Relaxed structures from a DFT study of these cases:
- the reaction Zr* + F* + CF3COOH(g) → Zr(CF3COO)* + HF(g) at the added Zr atom (originally bonded to 6 F) on β-ZrF4(100) with one added ZrF4 unit
- the reaction Zr(CF3COO)* + 3 F* → ZrF3(CF3COO)(g) at the added Zr atom (originally bonded to 6 F) on β-ZrF4(100) with one added ZrF4 unit
- the reaction Zr* + 4 F* → ZrF4(g) at the added Zr atom (originally bonded to 6 F) on β-ZrF4(100) with one added ZrF4 unit
- the reaction Zr* + 4 F* + CF3COOH(g) → ZrF3(CF3COO)(g) + HF(g) at the added Zr atom (originally bonded to 6 F) on β-ZrF4(100) with one added ZrF4 unit
- the etch reaction ZrF4(s) + CF3COOH(g) → ZrF3(CF3COO)(g) + HF(g) of bulk ZrF4 (C2/c)
- the added Zr atom (originally bonded to 6 F) carrying 1 CF3COO (the surface has 1 F fewer) on β-ZrF4(100) with one added ZrF4 unit

They can include metastable forms and reference structures, such as a clean host or a free molecule. Learned potentials proposed many of the starting structures, and made any amorphous part.

A slab (C2F134O2Zr33), relaxed in r2SCAN+rVV10 with the first 54 atoms held:
171
Lattice="12.5928 0 0 3.1541 12.1914 0 0 0 35" pbc="T T F"
F 8.293 0.229 6.013
F 3.203 1.425 6
F 3.574 6.325 6.014
F 11.076 7.521 6
F 10.513 4.226 6.604
F 6.764 6.041 6.618
F 5.794 10.322 6.604
F 14.638 12.137 6.617
F 1.495 4.386 6.896
F 9.369 10.482 6.896
F 5.878 0.895 7.079
F 13.751 6.991 7.079
F 4.005 3.724 7.285
F 11.879 9.819 7.285
Zr 4.113 1.719 7.613
Zr 2.83 5.574 7.57
Zr 11.987 7.815 7.613
Zr 10.704 11.67 7.57
F 10.845 2.102 8.087
F 6.126 8.197 8.088
F 8.74 5.354 8.188
F 4.021 11.45 8.188
F 11.486 5.972 8.32
F 6.767 12.068 8.32
F 4.787 5.819 8.4
F 12.66 11.915 8.4
Zr 11.532 0.152 8.48
Zr 10.416 4.125 8.471
Zr 6.812 6.248 8.48
Zr 5.697 10.221 8.471
F 7.436 0.999 9.049
F 2.662 2.151 9
F 2.717 7.094 9.049
F 10.536 8.247 9.001
F 0.376 1.393 9.327
F 5.309 2.244 9.284
F 8.855 3.015 9.265
F 12.305 3.808 9.312
F 6.688 4.335 9.289
F 8.249 7.488 9.327
F 13.182 8.34 9.285
F 4.135 9.111 9.265
F 7.586 9.904 9.312
F 14.561 10.431 9.289
F 2.225 4.56 9.396
F 10.1 10.656 9.396
F 10.72 0.757 10.428
Zr 7.088 2.545 10.386
Zr 1.327 2.974 10.4
F 10.132 5.055 10.414
F 6.001 6.853 10.428
Zr 2.369 8.641 10.386
Zr 9.201 9.069 10.4
F 5.413 11.15 10.414
F 14.059 7.059 11.442
F 11.024 9.437 11.411
F 6.201 0.973 11.451
F 1.84 1.193 11.454
F 8.643 1.627 11.484
F 3.091 3.359 11.496
F 5.618 3.502 11.546
F 8.037 4.03 11.465
F 9.71 7.301 11.455
F 3.92 7.737 11.512
F 3.318 10.141 11.474
F 8.678 10.729 11.547
F 12.29 2.455 11.567
F 13.403 4.642 11.554
F 7.55 8.555 11.552
F 13.515 9.575 11.568
Zr 9.382 5.383 12.333
F 7.488 6.172 12.313
Zr 4.67 11.487 12.35
F 12.227 0.097 12.357
Zr 10.607 1.466 12.366
F 10.305 3.484 12.366
Zr 5.889 7.558 12.366
F 5.578 9.59 12.409
F 5.084 5.704 12.808
F 11.391 5.686 12.781
F 6.675 11.803 12.76
F 13.003 11.779 12.78
F 10.596 11.339 13
Zr 12.151 9.921 13.124
F 4.619 1.796 13.155
Zr 4.303 3.81 13.176
F 2.682 5.175 13.193
Zr 13.397 5.99 13.175
F 12.453 7.891 13.209
Zr 8.69 12.097 13.169
F 10.41 9.017 13.822
F 9.356 6.717 13.949
F 2.224 7.422 13.875
F 1.501 0.621 13.988
F 9.281 1.797 13.965
F 2.636 2.8 14.007
F 6.255 3.629 14.042
F 13.06 4.025 14.037
F 8.657 4.322 14.007
F 7.137 7.909 14.028
F 6.892 1.223 14.07
F 11.796 1.848 14.087
F 4.64 7.942 14.053
F 14.015 9.754 14.125
F 8.352 10.225 14.052
F 3.896 10.406 14.07
F 4.827 0.257 15.13
Zr 0.973 2.305 15.138
F 4.174 4.481 15.122
F 12.854 6.252 15.127
Zr 8.882 8.402 15.081
Zr 3.069 8.803 15.122
F 11.892 10.788 15.076
Zr 7.845 2.755 15.152
F 10.787 7.638 15.803
F 9.625 3.132 16.136
F 3.527 6.953 16.131
F 0.194 0.666 16.227
F 8.259 0.944 16.237
F 1.901 3.843 16.233
F 14.008 8.211 16.22
F 7.307 9.191 16.176
F 2.617 1.433 16.253
F 6.094 2.322 16.296
F 9.738 9.924 16.254
F 7.491 4.385 16.403
F 8.364 6.925 16.419
F 15.061 10.413 16.414
F 12.169 3.05 16.508
F 4.659 9.21 16.479
Zr 11.183 11.191 17.007
Zr 4.529 1.197 17.052
Zr 3.344 5.118 17.058
Zr 12.354 7.23 17.091
F 5.407 5.463 17.154
F 12.159 9.381 17.158
F 11.48 5.405 17.258
F 6.829 11.483 17.256
F 6.259 0.006 17.365
F 14.043 5.958 17.378
F 4.029 3.179 17.462
F 13.103 11.798 17.56
Zr 6.151 9.674 17.91
Zr 15.174 11.797 17.895
Zr 10.712 3.475 17.989
Zr 7.318 5.805 17.966
F 6.202 7.607 17.952
F 4.494 11.197 18.113
F 9.194 4.894 18.219
F 10.655 7.649 18.28
F 11.777 1.494 18.492
F 9.345 2.309 18.64
F 8.084 9.525 18.631
F 10.655 10.499 18.796
F 4.439 1.095 18.927
F 3.457 5.363 18.917
O 13.175 7.696 18.98
F 8.29 7.101 19.229
F 6.709 4.751 19.389
F 14.748 10.802 19.443
F 11.648 4.002 19.542
F 5.617 9.498 19.706
Zr 9.682 8.652 19.9
C 12.896 8.282 20.065
O 11.816 8.777 20.416
F 2.645 8.237 20.514
F 9.145 10.056 21.036
C 14.048 8.3 21.105
F 9.767 7.374 21.279
F 13.899 7.215 21.878
F 13.991 9.382 21.869

A slab (C2F134O2Zr33), relaxed in r2SCAN+rVV10 with the first 54 atoms held:
171
Lattice="12.5928 0 0 3.1541 12.1914 0 0 0 35" pbc="T T F"
F 8.293 0.229 6.013
F 3.203 1.425 6
F 3.574 6.325 6.014
F 11.076 7.521 6
F 10.513 4.226 6.604
F 6.764 6.041 6.618
F 5.794 10.322 6.604
F 14.638 12.137 6.617
F 1.495 4.386 6.896
F 9.369 10.482 6.896
F 5.878 0.895 7.079
F 13.751 6.991 7.079
F 4.005 3.724 7.285
F 11.879 9.819 7.285
Zr 4.113 1.719 7.613
Zr 2.83 5.574 7.57
Zr 11.987 7.815 7.613
Zr 10.704 11.67 7.57
F 10.845 2.102 8.087
F 6.126 8.197 8.088
F 8.74 5.354 8.188
F 4.021 11.45 8.188
F 11.486 5.972 8.32
F 6.767 12.068 8.32
F 4.787 5.819 8.4
F 12.66 11.915 8.4
Zr 11.532 0.152 8.48
Zr 10.416 4.125 8.471
Zr 6.812 6.248 8.48
Zr 5.697 10.221 8.471
F 7.436 0.999 9.049
F 2.662 2.151 9
F 2.717 7.094 9.049
F 10.536 8.247 9.001
F 0.376 1.393 9.327
F 5.309 2.244 9.284
F 8.855 3.015 9.265
F 12.305 3.808 9.312
F 6.688 4.335 9.289
F 8.249 7.488 9.327
F 13.182 8.34 9.285
F 4.135 9.111 9.265
F 7.586 9.904 9.312
F 14.561 10.431 9.289
F 2.225 4.56 9.396
F 10.1 10.656 9.396
F 10.72 0.757 10.428
Zr 7.088 2.545 10.386
Zr 1.327 2.974 10.4
F 10.132 5.055 10.414
F 6.001 6.853 10.428
Zr 2.369 8.641 10.386
Zr 9.201 9.069 10.4
F 5.413 11.15 10.414
F 6.218 0.952 11.439
F 1.816 1.185 11.442
F 14.065 7.056 11.442
F 8.643 1.646 11.488
F 3.085 3.319 11.502
F 8.033 4.054 11.459
F 13.374 4.65 11.515
F 9.706 7.296 11.459
F 3.915 7.735 11.498
F 10.993 9.467 11.455
F 3.31 10.148 11.471
F 8.694 10.747 11.533
F 12.277 2.457 11.56
F 5.634 3.484 11.568
F 7.559 8.56 11.567
F 13.497 9.558 11.555
Zr 4.662 11.491 12.344
F 12.206 0.091 12.386
Zr 10.602 1.462 12.373
F 10.294 3.489 12.4
Zr 9.379 5.383 12.355
F 7.494 6.193 12.356
Zr 5.887 7.559 12.359
F 5.568 9.582 12.391
F 6.662 11.802 12.745
F 12.955 11.771 12.748
F 5.095 5.692 12.754
F 11.391 5.696 12.765
F 4.597 1.787 13.121
F 2.687 5.155 13.079
Zr 13.404 5.971 13.139
Zr 4.309 3.818 13.183
F 12.502 7.889 13.23
Zr 12.162 9.908 13.168
F 10.559 11.287 13.184
Zr 8.677 12.093 13.157
F 10.43 8.918 13.845
F 1.515 0.677 13.959
F 6.877 1.296 13.965
F 9.285 1.759 13.981
F 13.115 4.013 13.991
F 8.607 4.289 14.028
F 9.367 6.714 13.985
F 2.224 7.311 13.953
F 4.59 7.894 13.996
F 14.153 9.749 14.007
F 8.237 10.156 13.953
F 11.8 1.884 14.073
F 2.715 2.835 14.113
F 6.184 3.647 14.139
F 7.071 7.927 14.087
F 3.94 10.44 14.058
F 4.851 0.235 15.111
Zr 0.977 2.317 15.142
F 4.131 4.694 15.083
F 12.764 6.21 15.083
Zr 8.834 8.459 15.07
Zr 3.077 8.808 15.078
F 12.079 10.557 15.138
Zr 7.826 2.695 15.169
F 9.758 10.224 15.877
F 9.605 3.028 16.149
F 10.573 7.778 16.135
F 13.901 8.265 16.095
F 12.73 0.663 16.159
F 8.142 0.779 16.161
F 4.868 9.279 16.159
F 2.564 1.45 16.285
F 6.103 2.223 16.306
F 1.886 3.922 16.251
F 8.222 6.842 16.261
F 3.537 7.097 16.278
F 7.512 9.221 16.443
F 12.18 3.075 16.471
F 7.477 4.281 16.515
F 15.228 10.266 16.528
Zr 3.365 5.15 17.048
F 11.35 5.399 17.036
Zr 12.367 7.19 16.997
Zr 4.496 1.149 17.054
Zr 11.128 11.091 17.106
F 5.432 5.506 17.187
F 6.75 11.477 17.153
F 13.193 11.745 17.228
F 4.073 3.187 17.331
F 14.08 6.079 17.423
F 12.166 9.337 17.415
F 9.33 12.14 17.514
Zr 7.361 5.858 17.92
Zr 5.914 9.709 17.861
Zr 15.119 11.843 17.858
Zr 10.718 3.528 17.951
F 6.314 7.66 18.002
F 4.504 11.397 18.084
F 9.212 4.981 18.233
F 9.903 9.699 18.276
F 11.705 1.554 18.419
F 9.317 2.449 18.681
F 12.079 7.176 18.849
F 4.288 1.108 18.927
F 3.449 5.226 18.919
F 8.566 7.322 19.021
F 4.545 9.117 19.035
O 11.406 11.729 19.108
F 7.382 9.895 19.222
F 11.752 4.072 19.429
F 14.704 11.04 19.506
F 6.793 5.122 19.551
Zr 9.188 8.973 20.118
C 10.792 11.747 20.207
F 7.31 1.832 20.638
O 9.954 10.928 20.627
F 10.708 8.19 20.892
C 7.959 0.767 21.121
F 9.266 1.013 21.125
F 7.999 8.858 21.579
F 7.556 0.545 22.364

A slab (C2F134O2Zr33), relaxed in r2SCAN+rVV10 with the first 54 atoms held:
171
Lattice="12.5928 0 0 3.1541 12.1914 0 0 0 35" pbc="T T F"
F 8.293 0.229 6.013
F 3.203 1.425 6
F 3.574 6.325 6.014
F 11.076 7.521 6
F 10.513 4.226 6.604
F 6.764 6.041 6.618
F 5.794 10.322 6.604
F 14.638 12.137 6.617
F 1.495 4.386 6.896
F 9.369 10.482 6.896
F 5.878 0.895 7.079
F 13.751 6.991 7.079
F 4.005 3.724 7.285
F 11.879 9.819 7.285
Zr 4.113 1.719 7.613
Zr 2.83 5.574 7.57
Zr 11.987 7.815 7.613
Zr 10.704 11.67 7.57
F 10.845 2.102 8.087
F 6.126 8.197 8.088
F 8.74 5.354 8.188
F 4.021 11.45 8.188
F 11.486 5.972 8.32
F 6.767 12.068 8.32
F 4.787 5.819 8.4
F 12.66 11.915 8.4
Zr 11.532 0.152 8.48
Zr 10.416 4.125 8.471
Zr 6.812 6.248 8.48
Zr 5.697 10.221 8.471
F 7.436 0.999 9.049
F 2.662 2.151 9
F 2.717 7.094 9.049
F 10.536 8.247 9.001
F 0.376 1.393 9.327
F 5.309 2.244 9.284
F 8.855 3.015 9.265
F 12.305 3.808 9.312
F 6.688 4.335 9.289
F 8.249 7.488 9.327
F 13.182 8.34 9.285
F 4.135 9.111 9.265
F 7.586 9.904 9.312
F 14.561 10.431 9.289
F 2.225 4.56 9.396
F 10.1 10.656 9.396
F 10.72 0.757 10.428
Zr 7.088 2.545 10.386
Zr 1.327 2.974 10.4
F 10.132 5.055 10.414
F 6.001 6.853 10.428
Zr 2.369 8.641 10.386
Zr 9.201 9.069 10.4
F 5.413 11.15 10.414
F 14.064 7.062 11.444
F 11.016 9.435 11.424
F 6.202 0.969 11.451
F 1.838 1.198 11.455
F 8.642 1.626 11.489
F 3.096 3.351 11.502
F 8.039 4.027 11.468
F 9.711 7.302 11.461
F 3.921 7.741 11.503
F 7.547 8.562 11.549
F 3.319 10.149 11.453
F 8.68 10.733 11.544
F 12.281 2.464 11.556
F 5.625 3.491 11.56
F 13.405 4.642 11.551
F 13.514 9.578 11.576
F 12.228 0.107 12.343
Zr 9.382 5.387 12.338
F 7.495 6.173 12.297
Zr 4.667 11.488 12.346
Zr 10.609 1.468 12.366
F 10.296 3.487 12.38
Zr 5.887 7.56 12.365
F 5.579 9.596 12.423
F 5.095 5.694 12.792
F 11.39 5.681 12.782
F 6.679 11.809 12.768
F 13.003 11.781 12.791
F 10.598 11.331 13.011
Zr 12.151 9.917 13.129
F 4.635 1.792 13.178
Zr 4.305 3.811 13.179
F 2.688 5.173 13.18
Zr 13.398 5.988 13.177
F 12.45 7.888 13.196
Zr 8.696 12.091 13.167
F 2.217 7.41 13.893
F 10.435 9.024 13.882
F 1.503 0.621 13.988
F 9.293 1.802 13.98
F 2.668 2.799 14.036
F 13.089 4.014 14.03
F 8.636 4.328 14.02
F 9.355 6.724 13.965
F 4.615 7.925 14.022
F 7.136 7.878 14.021
F 8.351 10.205 14.039
F 3.818 10.417 14.008
F 6.917 1.227 14.059
F 11.805 1.862 14.071
F 6.245 3.627 14.083
F 13.982 9.758 14.152
Zr 0.979 2.302 15.144
F 4.184 4.552 15.116
F 12.83 6.234 15.113
Zr 8.864 8.402 15.11
Zr 3.065 8.815 15.123
F 11.888 10.828 15.107
F 4.898 0.232 15.152
Zr 7.851 2.748 15.157
F 10.726 7.653 15.881
F 9.629 3.152 16.137
F 7.228 9.146 16.134
F 12.725 0.69 16.201
F 8.299 0.917 16.248
F 1.941 3.816 16.246
F 3.578 7.03 16.202
F 13.984 8.213 16.191
F 4.752 9.384 16.207
F 2.624 1.398 16.257
F 6.134 2.255 16.316
F 9.712 9.977 16.262
F 12.183 3.092 16.489
F 7.485 4.355 16.469
F 8.356 6.923 16.481
F 15.061 10.375 16.497
Zr 3.375 5.125 17.049
Zr 11.202 11.19 17.01
Zr 4.529 1.155 17.057
Zr 12.393 7.22 17.121
F 5.443 5.511 17.189
F 12.114 9.39 17.178
F 6.886 11.441 17.204
F 11.482 5.404 17.3
F 14.102 5.945 17.328
F 4.084 3.155 17.411
F 9.475 12.189 17.496
F 13.082 11.738 17.697
Zr 6.019 9.663 17.874
Zr 15.208 11.815 17.924
Zr 10.727 3.479 17.988
Zr 7.34 5.78 18.009
F 4.568 11.425 17.998
F 6.368 7.605 18.1
F 9.211 4.939 18.264
F 10.577 7.672 18.344
F 11.74 1.54 18.441
F 8.118 9.424 18.362
F 9.305 2.357 18.619
F 4.431 9.018 18.731
F 4.411 1.05 18.943
F 3.476 5.245 18.918
F 13.022 7.604 18.864
F 10.607 10.371 18.918
F 6.724 4.768 19.462
F 8.352 7.062 19.515
F 11.596 3.984 19.584
F 14.97 11.102 19.642
Zr 9.54 8.728 19.696
O 6.342 10.501 19.857
C 7.232 10.666 20.707
O 8.27 9.969 20.881
F 10.467 8.297 21.272
F 2.869 0.405 21.399
C 7.048 11.822 21.723
F 5.003 0.365 21.781
F 6.823 11.289 22.931

A slab (C2F134O2Zr33), relaxed in r2SCAN+rVV10 with the first 54 atoms held:
171
Lattice="12.5928 0 0 3.1541 12.1914 0 0 0 35" pbc="T T F"
F 8.293 0.229 6.013
F 3.203 1.425 6
F 3.574 6.325 6.014
F 11.076 7.521 6
F 10.513 4.226 6.604
F 6.764 6.041 6.618
F 5.794 10.322 6.604
F 14.638 12.137 6.617
F 1.495 4.386 6.896
F 9.369 10.482 6.896
F 5.878 0.895 7.079
F 13.751 6.991 7.079
F 4.005 3.724 7.285
F 11.879 9.819 7.285
Zr 4.113 1.719 7.613
Zr 2.83 5.574 7.57
Zr 11.987 7.815 7.613
Zr 10.704 11.67 7.57
F 10.845 2.102 8.087
F 6.126 8.197 8.088
F 8.74 5.354 8.188
F 4.021 11.45 8.188
F 11.486 5.972 8.32
F 6.767 12.068 8.32
F 4.787 5.819 8.4
F 12.66 11.915 8.4
Zr 11.532 0.152 8.48
Zr 10.416 4.125 8.471
Zr 6.812 6.248 8.48
Zr 5.697 10.221 8.471
F 7.436 0.999 9.049
F 2.662 2.151 9
F 2.717 7.094 9.049
F 10.536 8.247 9.001
F 0.376 1.393 9.327
F 5.309 2.244 9.284
F 8.855 3.015 9.265
F 12.305 3.808 9.312
F 6.688 4.335 9.289
F 8.249 7.488 9.327
F 13.182 8.34 9.285
F 4.135 9.111 9.265
F 7.586 9.904 9.312
F 14.561 10.431 9.289
F 2.225 4.56 9.396
F 10.1 10.656 9.396
F 10.72 0.757 10.428
Zr 7.088 2.545 10.386
Zr 1.327 2.974 10.4
F 10.132 5.055 10.414
F 6.001 6.853 10.428
Zr 2.369 8.641 10.386
Zr 9.201 9.069 10.4
F 5.413 11.15 10.414
F 6.183 0.964 11.441
F 11.013 9.464 11.424
F 1.838 1.186 11.456
F 8.637 1.628 11.479
F 3.102 3.341 11.476
F 8.037 4.04 11.456
F 14.067 7.072 11.457
F 9.722 7.311 11.456
F 3.926 7.743 11.515
F 13.503 9.587 11.545
F 3.317 10.138 11.48
F 12.294 2.446 11.57
F 5.622 3.484 11.558
F 13.397 4.632 11.555
F 7.556 8.558 11.557
F 8.693 10.733 11.552
Zr 9.389 5.399 12.324
F 7.497 6.184 12.317
F 12.225 0.087 12.363
Zr 10.613 1.467 12.36
F 10.31 3.49 12.356
Zr 5.893 7.558 12.38
F 5.582 9.584 12.407
Zr 4.669 11.478 12.354
F 5.082 5.702 12.788
F 11.389 5.695 12.765
F 6.677 11.792 12.779
F 12.991 11.783 12.77
F 2.676 5.177 13.134
Zr 12.169 9.913 13.123
F 10.595 11.337 13.096
F 4.592 1.789 13.192
Zr 4.281 3.814 13.16
Zr 13.386 5.986 13.2
F 12.466 7.896 13.205
Zr 8.691 12.094 13.168
F 10.429 9.007 13.835
F 6.89 1.314 13.949
F 9.296 1.815 13.942
F 2.216 7.384 13.928
F 1.508 0.621 13.981
F 2.613 2.817 13.994
F 13.055 4.014 14.043
F 8.64 4.337 13.966
F 9.372 6.722 13.975
F 8.349 10.203 14.037
F 11.802 1.829 14.09
F 6.201 3.68 14.057
F 4.629 7.924 14.064
F 7.143 7.904 14.054
F 14.087 9.752 14.062
F 3.936 10.397 14.089
Zr 0.976 2.293 15.129
Zr 7.828 2.781 15.079
F 4.087 4.529 15.097
F 12.818 6.235 15.118
Zr 8.907 8.421 15.11
Zr 3.055 8.799 15.136
F 12.006 10.688 15.092
F 4.961 0.219 15.178
F 10.755 7.73 15.902
F 8.22 0.938 16.084
F 9.572 3.151 16.107
F 0.276 0.663 16.238
F 2.707 1.404 16.208
F 3.452 7.009 16.195
F 13.865 8.291 16.208
F 7.355 9.227 16.208
F 9.773 10.045 16.235
F 6.14 2.307 16.303
F 1.871 3.785 16.29
F 7.445 4.436 16.278
F 15.16 10.36 16.443
F 12.12 3.031 16.469
F 8.345 6.939 16.464
F 4.729 9.181 16.477
Zr 3.304 5.117 17.042
F 5.358 5.522 17.033
Zr 11.255 11.286 16.953
Zr 4.575 1.199 17.077
F 13.286 11.916 17.12
Zr 12.326 7.258 17.227
F 11.459 5.408 17.295
F 4.064 3.189 17.416
F 14.037 5.96 17.369
F 12.018 9.488 17.438
F 6.89 11.48 17.372
F 9.478 12.188 17.489
Zr 7.24 5.721 17.89
Zr 6.167 9.649 17.926
Zr 15.191 11.817 17.882
Zr 10.69 3.464 17.959
F 6.238 7.575 17.983
F 9.132 4.858 18.157
F 4.496 11.162 18.151
F 10.487 7.636 18.389
F 11.814 1.511 18.493
F 9.333 2.253 18.553
F 8.107 9.377 18.681
F 3.503 5.341 18.895
F 4.485 1.167 18.956
F 12.987 7.621 18.957
O 11.532 11.586 19.023
F 6.594 4.455 19.119
F 14.558 10.873 19.391
F 8.083 6.767 19.486
F 11.523 3.974 19.57
F 5.624 9.465 19.716
Zr 9.405 8.24 20.102
C 11.382 10.932 20.078
O 10.718 9.886 20.194
F 9.647 0.352 21.098
F 10.381 7.059 21.19
F 8.262 8.992 21.407
C 12.054 11.48 21.361
F 12.807 10.531 21.908
F 11.093 11.823 22.225
